DFT (r2SCAN) gives HfNi2B2 in I4/mmm a volume of 10.1 Å³/atom.